Computed values

Within r²SCAN+rVV10, initially bare NiSi(010), in the setting Pnma, whose b is the shortest axis, after adsorbing 0.9 H per nm² (1.13 nm² cell) (remark: from a provisional projection; the starting surface has a lower form) is found to have a bond-averaged ICOHP before surface treatment for the surviving backbonds to Ni and Si of a surface Si atom to which the treatment attaches 1 H of -2.53 eV and an ICOHP_avg of unbroken back bonds to Ni and Si (modified surface, surface Si bonded to 1 added H) of -2.35 eV.